Simulation summary

baddeleyite-type HfO2, complex formed by a Ba dopant on a Hf site and an O vacancy defect (BaHf–VO), charge -3, spin 1/2, on the O site with 3 Hf at a mean 2.08 Å, about C1 symmetry, nucleus: Hf with 6 O at 2.15 to 2.41 Å, with the most spin; DD-PBE0 on HSE06 geometries (remark: hardly checked against measurements for such a metal; the orbital term is left out, and may be large; the isotropic part lacks core polarization); isotropic ¹⁷⁷Hf hyperfine coupling a 136 MHz; axial ¹⁷⁷Hf hyperfine coupling b (A∥ = a + 2b) -9.65 MHz